Q: What does r2SCAN with semicore states give for an O atom (bonded to 4 In at 2.11 to 2.35 Å) in am-InGaZnO4 (pristine structure from quench run 8) (remark: such values missed their lab check; a learned potential made the glass)?
A: The nuclear quadrupole coupling constant C_Q of ¹⁷O is 2.69 MHz.